Simulation summary

Calculations on a (11-20)-oriented surface of Mo3Ta4 in R3m (slab thickness = 11.3 Å) with rev-vdW-DF2 yield a work function of 5.0 eV.
Calculations on aluminum-site gallium (Ga_Al) in AlCu4Sc in F-43m (1/4 substitution) with r2SCAN+D3(BJ)-ATM yield a substitution energy of 0.1 eV.
Calculations on AgAl6Cu2Ni in P3m1 with PBEsol yield a density of states within about 0.2 eV of the Fermi level of 0.277 states/eV per atom, a shear modulus (Hill average) of 55.54 GPa, a Young's modulus (Hill average) of 143.9 GPa, an elastic constant C11 of 191.6 GPa, an elastic constant C12 of 85.65 GPa and an elastic constant C13 of 65.76 GPa.
Calculations on a (110)-oriented surface of MnRuSnTi in F-43m (slab thickness = 4.3 Å) with LDA yield a work function of 4.4 eV.
With HSE06, we obtain for a (10-10)-oriented surface of In2Mg6Zn in P-62m (slab thickness = 14.0 Å) a work function of 3.9 eV.
Calculations on Bi substituting for Mg in Rb3MgH5 in I4/mcm (1 in 4) with HSE06 yield a calculated widest gap near the Fermi level of 1.442 eV, a calculated gap between filled and empty levels of 1.442 eV, a net spin moment of the cell of 1 μB and a largest spin moment on one atom of 0.246 μB.
With PBEsol, we obtain for O8ScSi2Ta in I-4m2 a volume of 10 Å³/atom.
With HSE06, we obtain for the (10-11) surface of SrZn2 in P6/mmm (14.2 Å film) a density of states within about 0.2 eV of the Fermi level of 0.707 states/eV per atom.
With HSE06, we obtain for a (100)-oriented surface of AgPd2Ti2 in P4/mbm (slab thickness = 7.4 Å) a density of states within about 0.2 eV of the Fermi level of 0.731 states/eV per atom.
Calculations on Te substituting for I (site 2 of 3) in Zr2I5Cl in Amm2 (5% Te) with CAM-B3LYP (remark: doubtful) yield a net spin moment of the cell of 1 μB.
Calculations on Cl substituting for S in Y6PtTe3S2 in C2/m (1 in 8) with PBEsol yield a substitution energy of 1.3 eV.
With PBEsol, we obtain for the (10-10) surface of Ti2NiAl3 in P63/mmc (8.8 Å film) a work function of 4.1 eV.